Calculated properties

ωB97M-V with measured sublimation enthalpies run on reaction MoI4(g) + 1/2 Si2H6(g) → Mo(s) + SiI4(g) + 3/2 H2(g) (remark: this method missed its lab check) finished: enthalpy change of the reaction at 298 K = -2.95 eV
ωB97M(2) with measured sublimation enthalpies run on the reaction RuO4(g) + 4 H2(g) → Ru(s) + 4 H2O(g) (remark: the same calculation in ωB97M-V missed its lab check) finished: enthalpy change of the reaction at 298 K = -7.31 eV
CCSD(T) with measured sublimation enthalpies run on the reaction Rh(CH2CHCH2)3(g) + 9 HCOOH(g) → Rh(s) + 18 CO(g) + 33/2 H2(g) finished: enthalpy change of the reaction at 298 K = 11.71 eV
ωB97M(2) with measured sublimation enthalpies and rev-vdW-DF2's formation energy of the solid run on the reaction TiBr4(g) + 10/3 SiH3CH3(g) → TiSi2(s) + 4/3 SiBr3CH3(g) + 4 H2(g) + 2 CH4(g) (remark: the same calculation in ωB97M-V missed its lab check) finished: enthalpy change of the reaction at 298 K = -1.41 eV
ωB97M(2) with measured sublimation enthalpies and rev-vdW-DF2's formation energy of the solid run on the reaction 1/2 [NiCl2]2(g) + 3 SiH3N(CH3)2(g) → NiSi2(s) + 3 CH3NCH2(g) + SiCl2(g) + 6 H2(g) (remark: the same calculation in ωB97M-V missed its lab check) finished: enthalpy change of the reaction at 298 K = 2.43 eV
CCSD(T) with measured sublimation enthalpies run on reaction IrH(PF3)4(g) + 23/2 H2O(g) → Ir(s) + 23/4 O2(g) + 4 PH3(g) + 12 HF(g) finished: enthalpy change of the reaction at 298 K = 37.15 eV
ωB97M-V with measured sublimation enthalpies and rev-vdW-DF2's formation energy of the solid run on reaction Mo(C6H6)2(g) + Si2Cl6(g) + 3 H2(g) → MoSi2(s) + 2 C6H6(g) + 6 HCl(g) (remark: this method missed its lab check) finished: enthalpy change of the reaction at 298 K = 0.80 eV
CCSD(T) with measured sublimation enthalpies and rev-vdW-DF2's formation energy of the solid run on reaction Pt(acac)2(g) + SiH3N(CH3)2(g) → PtSi(s) + 2 CH3C(O)CHCCH2(g) + CH3NCH2(g) + H2(g) + 2 H2O(g), acac: acetylacetonate finished: enthalpy change of the reaction at 298 K = 1.44 eV